Calculated properties

crystal	space group	case	functional	remark	result	experimental value
S₂Se₂SnV	P3̄m1, trigonal	-	r²SCAN	doubtful: it includes the strain energy of another functional's geometry	ΔEf -0.6 eV/atom	-
CaSnTe₂	P4/mmm, tetragonal	-	PBEsol	-	B0 44 GPa	-
AlCrF₆	R3̄, rhombohedral	-	HSE12s	-	computed band gap 6.9 eV	-
CaNNbO₂	P4mm, tetragonal	-	LDA	-	ΔEf -2.6 eV/atom	-
PdSr	R3̄m, rhombohedral	at the lattice parameters of SrCu	vdW-DF-C09	-	DOS within ~0.2 eV of EF 0.610 states/eV per atom; Fermi-surface average of vF 3.119 10⁵ m/s	-
CaAg2SiS4	I222	-	r2SCAN+D3(BJ)	-	ΔEf -1.0 eV/atom	-
LiKAl2S4	I-4	-	LDA	-	computed smallest direct gap 3.375 eV	-
NiO	P3m1	-	BEEF-vdW	-	DOS within ~0.2 eV of EF 0.800 states/eV per atom; near-EF spin polarization -79.66 %; largest local magnetic moment (spin contribution) 1.541 μB	NiO (Fm-3m): ordered moment 2 μB (for Ni, bulk)
AsO₆SnV	P312, trigonal	-	r²SCAN	not the ground state	ΔEf -1.8 eV/atom	-
F₂Sr₂Te₂Zn	P4̄m2, tetragonal	+2.4% (100) biaxial strain	DD-RSH-CAM	-	computed smallest direct gap 2.904 eV	-
Li₆S₂Se	I4/mmm, tetragonal	-	PBEsol	-	ΘD (elastic) 496.3 K	-
AgCu₈	I4/mmm, tetragonal	-	PET-OMAD-S (machine-learned potential)	-	elastic constant C44 81.02 GPa; Hill-averaged Poisson ratio 0.354; longitudinal wave speed cL in a polycrystal 4.706 km/s; aggregate shear-wave velocity VS 2.239 km/s; ΘD (elastic) 327.9 K	-
STi₂	P6₃/mmc, hexagonal	-	r²SCAN	-	c-axis resistivity scaling figure of merit (ρ0λ) 30.00 10⁻¹⁶ Ω m²	-
Ba₆S₈Sn	Fm3̄m, cubic	-	LDA	-	computed smallest direct gap 0.837 eV	-
BeSe₄TeZn₄	Cm, monoclinic	-	r²SCAN	-	ΔEf -0.8 eV/atom	-
Bi2Se2Te	I4/mmm	-	SevenNet-0 (machine-learned potential)	doubtful: it relaxed to a cell whose proportions differ from the given one's by over 8%	ΔEf -0.1 eV/atom	Bi2Se2Te (R-3m): formation enthalpy -128 kJ/mol, or -0.265 eV/atom
Al₄AsB₂P₅	P3m1, trigonal	-	PBEsol	-	ΔEf -0.2 eV/atom	-
HfLuNZr₂	P4/mmm, tetragonal	-	PET-MAD-S 1.6 (machine-learned potential)	without LO-TO splitting	highest Γ-point phonon frequency 519 cm-1	-
As₃Au₄Ba₂Ca₂P	Cm, monoclinic	-	r²SCAN	-	average nearest-neighbor distance around As (CN = 3) 2.600 Å; average nearest-neighbor distance around P (CN = 3) 2.507 Å	-
Co2Al2Si	P-3m1	+2% uniaxial strain along [0001]	HSE06	-	computed band gap 0.0 eV	-
Ba3NiO4	R-3c	-2.4% uniaxial strain along [11-20]	HSE06	-	computed band gap 3.5 eV	-
AlMoNSi	P6₃mc, hexagonal	-	PBEsol	without LO-TO splitting	highest Γ-point phonon frequency 449 cm-1	-
SrMgPtGe2	I-4m2	-	BEEF-vdW	without LO-TO splitting	highest Γ-point phonon frequency 271 cm-1	-
In₅P₃Sb₂	I4̄m2, tetragonal	-	PET-OMAD-S (machine-learned potential)	-	modulus of rigidity (Hill average) 22.69 GPa; E_VRH 59.67 GPa; elastic constant C11 89.86 GPa; elastic constant C12 27.03 GPa; elastic constant C13 44.39 GPa; elastic constant C33 71.91 GPa	-